- the reaction HCOOH* → CHOH* + O* on Ir(111) precovered with 7.8 Cl per nm², 1.03 nm² cell: RPBE//rev-vdW-DF2 (remark: the layer rearranges into a higher form than its reference, and a lower one may exist; the search may have missed a lower arrangement of the layer; it binds differently on the clean surface) energy of the transition state less that on the clean surface, both relative to the gas 1.51 eV